Computed values

PET-OMAD-S (machine-learned potential) run on Cu3Ag2Sn (space group Amm2) finished: formation energy = 0.04 eV atom⁻¹
r2SCAN run on Ba2SnTiO6 (space group Fm-3m), -3% uniaxial strain along [110] finished: energy relative to the unstrained structure = 11.13 meV atom⁻¹, uniaxial stress σ (positive in tension) = -8.673 GPa